Computed values

RuPd4AlI2 in I4/mmm, sheet, 2 layers by PBE+D3(BJ) → mean NN distance 2.709 angstrom, thickness d from the bottommost to the topmost atom 18.08 angstrom, mean interlayer distance 10.35 angstrom
Al2Si2O7, slab model of the (001) surface, ~9 Å thick, indexed on the ordered crystal's axes, outermost Al replaced by In by PW91 → ionization energy 4.98 eV
GaAl3As4 in P2/m, neutral Al antisite on the Ga site (AlGa), periodic cell with 32 atoms by GGA-PBE → DOS near E_F (about ±0.4 eV) 0.311 states/eV per atom
Sn2Si3GeN8 in Pm, neutral N vacancy (VN) (site 3 of 8), periodic cell with 28 atoms by GGA-PBEsol (remark: doubtful) → total magnetization of the cell 0.500 μ_B, maximum local spin moment 0.047 μ_B
Cd2SnO4 in Pbam, (010) surface, 10.0 Å film by LDA → electron affinity 5.72 eV
Nb2WMo2 in Fmm2, (010) slab, 6.8-Å-thick slab by GGA-PBEsol → DOS near E_F (about ±0.2 eV) 1.018 states/eV per atom
Pb3Sn in P6_3/mmc, (0001) slab, 14.1-Å-thick slab by GGA-PBEsol → surface formation energy 0.43 J/m²
ZnCdTi2O6 in R3, neutral Zn antisite on the Cd site (ZnCd), 40-atom simulation cell, with respect to the elemental phases by MACE-MPA-0 (machine-learned potential) → E_f -0.44 eV
hafnium titanate (HfTiO4) in I-4m2, neutral Ti vacancy (VTi), periodic cell with 30 atoms by GGA-PBEsol → average nearest-neighbor outward relaxation at the defect site 0.175 angstrom, maximum change in position of a host atom 0.828 angstrom
rhodium germanide (RhGe) in Pnma, (100) slab, 11.4-Å-thick slab by GGA-PBE → vacuum work function 4.54 eV
HfZrCN in P3m1, (11-20) slab, 6.4-Å-thick slab by GGA-PBE → vacuum work function 3.42 eV
rutile magnesium fluoride in P4_2/mnm, neutral Mg vacancy (VMg), periodic cell with 24 atoms by r²SCAN → average nearest-neighbor outward relaxation at the defect site 0.166 angstrom
Ni3In2Bi2 in C2/m, (001) slab, 15.4-Å-thick slab by LDA → vacuum work function 4.16 eV
Ni2AlO4 in I4_1/amd by LDA (remark: not the ground state) → maximum local spin moment 1.223 μ_B
L12 NbCo3 in Pm-3m, (111) surface, 4.1 Å film by GGA-PBE → vacuum work function 4.62 eV
SnSi3C2Ge2 in P3m1, Ga substituting for Sn (GaSn), site fraction 1/4 by GGA-PBEsol → ΔE_sub -0.95 eV